Computed values

amorphous InGaZnO$_{4}$ with a surface OH density of 6.9 nm⁻², O atom (in C10H14InO4; bonded to C and In; accepting an H bond from O; one of 4 alike) of the adsorbed product of the step O-H* + In(acac)3 → O-In(acac)2* + Hacac, coverage 0.86 per nm² | r²SCAN ΔSCF on r²SCAN+rVV10 geometries (remark: its lab check passed, but had no case like this; one small patch, and a learned potential made the glass; the surface is metastable, as it has a lower form; the product may have lower forms) | core-level O 1s binding energy (from the vacuum level of the adsorbate-free surface, calibrated to one measured line): 536.44 eV | core-level O 1s binding-energy shift (relative to the substrate's own line): 1.90 eV | initial-state part of the O 1s shift (relative to the substrate's own line): 1.05 eV | final-state (screening) part of the O 1s shift (relative to the substrate's own line): 0.85 eV
La-doped wurtzite GaN with La on 8.33% of cation sites, (0001) film at +2% biaxial strain, one quasi-random Ga44La4N48 cell | r²SCAN+rVV10 | effective coordination number of Ga: 4.0 | mean bond length of Ga: 1.974 Å | effective coordination number of La: 4.2 | mean bond length of La: 2.353 Å | effective coordination number of N: 3.8 | mean bond length of N: 1.980 Å
B-Ta$_{2}$O$_{5}$, vanadium dopant on a Ta site | r²SCAN (remark: this charge state isn't settled) | distance from the V atom to its nearest neighbour, O (charge +2): 1.67 Å | displacement of the V atom from the lattice site (charge +2): 0.22 Å
amorphous In-Ga-Zn oxide (In:Ga:Zn = 10:1:1), O atom (bonded to 3 In; 2.93 Å from the defect) at an O vacancy holding one H (charge +1; as H on metal; the missing O was bonded to 3 In and 1 Zn; nearest metals In at 2.1 Å, In at 2.2 Å, Zn at 2.4 Å, In at 2.8 Å and In at 3.4 Å) | r²SCAN (remark: such values missed their lab check; a learned potential made the glass) | quadrupole coupling C_Q of ¹⁷O: 5.48 MHz | field-gradient asymmetry η: 0.27
amorphous In-Ga-Zn oxide (In:Ga:Zn = 2:2:1), O atom (bonded to 3 In and 1 Ga; 3.67 Å from the defect) at interstitial H (charge -1; as a hydroxyl; nearest metals Zn at 2.4 Å, Zn at 2.5 Å, In at 2.8 Å, In at 2.9 Å and In at 2.9 Å) | r²SCAN (remark: not checked against measurements; a learned potential made the glass; metals trap two of the electrons, and in HSE06 such forms are almost never as stable as charge +1; includes a lasting rearrangement of the glass; without the cell's charged background, about 0.2 eV higher per unit of positive charge; with the core hole its sign may differ) | initial-state O 1s binding-energy shift (relative to its element's mean in the defect-free film): -0.07 eV | initial-state O 1s binding-energy shift (relative to the same atom without the defect): -0.27 eV
all-amorphous Al$_{2}$O$_{3}$-on-InGaZnO$_{4}$ stack, In atom (bonded to 4 O at 2.07 to 2.25 Å; 2.3 Å from the defect's centre; 5.9 Å into the amorphous InGaZnO4 from the interface) at an O vacancy (charge +2; 6.4 Å into the amorphous InGaZnO4 from the interface) in a stack | HSE06 ΔSCF (remark: atoms' shifts narrowly missed their lab check; one small model of the interface; includes a wider rearrangement of the stack; atoms move off their sites; the defect has rebonded away from its first site) | core-level In 3d binding-energy shift (relative to the same atom without the defect): 0.93 eV
β-Si$_{3}$N$_{4}$(0001) surface with 6.0 NH$_{2}$/nm² and 6.0 NH/nm², reaction N-SiH3* + N → N-SiH2* + NH (hydrogen abstraction by a radical; following N-H* + SiH3(NiPr2) → N-SiH3* + HNiPr2; the grafted Si is bonded to one NH of the surface), 1.50 nm² cell | RPBE//r²SCAN+rVV10 (remark: not checked against measurements; no other adsorption site was searched) | adsorption energy before reaction (negative if bound): 0.04 eV
cubic Y$_{2}$O$_{3}$ (space group No. 206), K interstitial (K$_{i}$) | DD-RSH-CAM (remark: the carriers may be the host's own; a lower state may be missing; this method missed its lab check on levels) | emission width at 300 K (hole capture at charge 0): 0.71 eV
Si$_{4}$O$_{5}$N$_{2}$ in the amorphous state, one He atom, at one cell's bottleneck, in a ring of 7 Si, 1 N and 6 O atoms, centred 1.94 Å from the nearest atom of the undisturbed glass, closest contact He to O 2.20 Å | rev-vdW-DF2 on r²SCAN+rVV10 geometries (remark: not checked against measurements; a learned potential made the glass) | barrier to permeation (highest point of the easiest path through the glass, relative to the free gas): 0.69 eV | barrier to diffusion (highest point of the easiest path through the glass, relative to the lowest site): 0.72 eV
amorphous In-Ga oxide (In:Ga = 2:1), nearest metal to an H on metal at interstitial H (charge -1) | LAK ΔSCF on r²SCAN geometries (remark: not checked against measurements; a learned potential made the glass; without the cell's charged background, about 0.2 eV higher per unit of positive charge; some sites include a lasting rearrangement of the glass; most sites probably have a lower form) | core-level In 3d binding-energy shift (relative to its element's mean in the defect-free film, mean over 6 sites where that is In): -0.12 eV | core-level In 3d binding-energy shift (relative to its element's mean in the defect-free film, lowest of 6 sites where that is In): -0.70 eV | core-level In 3d binding-energy shift (relative to its element's mean in the defect-free film, highest of 6 sites where that is In): 0.43 eV
Ge–Si bond-breaking reaction in the etching of SiGe by aqueous OH⁻ with N(CH$_{3}$)$_{4}$⁺, modeled by the GeH$_{2}$(SiH$_{3}$)-SiH$_{3}$ cluster, 3 further explicit waters, etchant at 1 mol/L, its parts already together, direct path with no adduct | ωB97M-V/SMD//B3LYP-D4 (remark: this method missed its lab check; the change with temperature is unreliable; ωB97M-V's barriers for Ge and SiGe are far above those from measured etch rates) | Gibbs energy barrier at 80 °C (largest rise from the reactants or any minimum reached first): 125.1 kJ/mol | log10 of the Eyring rate per bond in s⁻¹ (80 °C, 1 mol/L of preassociated etchant): -5.6
the reaction Ti(NH3)Cl3* → TiCl3* + NH3* on N/Ti-terminated TiN(100) | harmonic transition-state theory on optB88-vdW//rev-vdW-DF2 (remark: the same calculation in rev-vdW-DF2 missed its lab check on barriers) | log10 of the forward rate constant in s⁻¹ (200 °C): 6.5 | log10 of the forward rate constant in s⁻¹ (300 °C): 7.8 | log10 of the forward rate constant in s⁻¹ (400 °C): 8.8